Calculations on N on O's site next to Ti on Hf's site in HfZrO4 (Pc) (polar orthorhombic phase, Hf and Zr in alternate (001) planes, charge +3, on the O site with 2 Hf at 2.04 to 2.13 Å and 1 Zr at 2.17 Å) with DFT-r2SCAN (remark: such values missed their lab check, which had only other elements) yield an initial-state Hf 4f BE shift vs. pristine bulk (one atom, 2.9 Å from defect center) of 0.43 eV and an initial-state Zr 3d BE shift vs. pristine bulk (one atom, 3.0 Å from defect center) of 0.53 eV.
With DFT-r2SCAN, we obtain for N on O's site next to P on Si's site in HfSiO4 (I41/amd) (charge -2) (remark: such values missed their lab check, which had only other elements; the frozen core may make Hf's shifts 10 to 20% too large) an initial-state Hf 4f BE shift vs. pristine bulk (one atom, 2.7 Å from defect center) of -1.43 eV, an initial-state Hf 4f BE shift vs. pristine bulk (one atom, 2.9 Å from defect center) of -1.03 eV, an initial-state Hf 4f BE shift vs. pristine bulk (one atom, 3.4 Å from defect center) of -0.58 eV and an initial-state Hf 4f BE shift vs. pristine bulk (one atom, 4.1 Å from defect center) of -1.38 eV.
With DFT-r2SCAN, we obtain for the Ba-F pair (Ba_{Hf}–F_{i}) in monoclinic HfO2 (q = -1, 3-fold coordinated O site, host O–Hf bond lengths 2.04–2.14 Å) (remark: such values missed their lab check, which had only other elements) an initial-state Hf 4f BE shift vs. pristine bulk (one atom, 2.4 Å from defect center) of 0.12 eV and an initial-state Hf 4f BE shift vs. pristine bulk (one atom, 2.7 Å from defect center) of 0.05 eV.